First-principles data

r2SCAN+rVV10 predicts that the reaction La* + 3 Cl* + dmpe(g) → La vacancy + LaCl3(dmpe)(g) (dmpe = 1,2-bis(dimethylphosphino)ethane) at a top La atom (originally bonded to 8 Cl) on LaCl3(10-10) (1.96 nm² cell) (remark: not checked against measurements) has an overall reaction energy per removed atom of 2.96 eV.
LAK on r2SCAN geometries gives a Ga atom (bonded to 4 O; to 5 O without the defect; 2.36 Å from the defect) at an O vacancy (charge +2; the missing O was bonded to 3 Ga and 1 Zn; nearest metals Ga at 2.4 Å, Ga at 2.4 Å, Ga at 2.5 Å, Zn at 2.7 Å and Zn at 3.0 Å) in amorphous oxide of Ga and Zn in the atomic ratio 2:1 (remark: such values missed their lab check; a learned potential made the glass; includes a lasting rearrangement of the glass) a ⁷¹Ga NMR quadrupolar coupling parameter C_Q of -17.3 MHz.
DFT-r2SCAN predicts that Ag migration by the interstitial mechanism in Ti2AlN (P63/mmc) (remark: not checked against measurements) has a migration energy in the (001) plane of 0.17 eV, an upper bound on the 3D migration barrier of 9.88 eV and a solution energy at the highest saddle point, relative to bulk Ag of 2.70 eV.
DFT-r2SCAN gives interstitial O at the core of the 90° Shockley partial dislocation with As core atoms in gallium arsenide (GaAs) (F-43m) (Burgers vector 1/6⟨112⟩, line along ⟨110⟩, glide plane (111), core structure: glide set, with the double-period reconstruction, one defect per 16.0 Å of line) a nearest-neighbor distance of O at the dislocation core, charge state 0 of 1.75 angstrom, a q_Löwdin(O) at the dislocation core, defect charge q = 0 of -0.71 e, a distance r from the core center, most stable site, charge state 0 of 2.8 angstrom and an excess Voronoi volume, in the undecorated dislocation core, of the lowest-energy site for defect charge 0 of 3.0 %.